DFT results

| compound | symmetry | system | theory | remark | ionization potential [eV] |
|---|---|---|---|---|---|
| CsErFeSe3 | Cmcm | (010) surface | DFT (r2SCAN) | 4f levels left out | 1.90 |
| Be2Tm2GeO7 (100) surface | #113 | - | DFT (r2SCAN) | 4f levels left out | 6.45 |
| Ag2MgSnSe4 | I-42m | (001) surface | r2SCAN+rVV10 | - | 5.40 |
| Cu2Nd4O7 (101) surface | #12 | - | DFT (r2SCAN) | 4f levels left out | 4.61 |